monoclinic PbBaC4N4S4 (C2)
functional: PET-OMAD-S (machine-learned potential)
volume: 19.9 Å³ per atom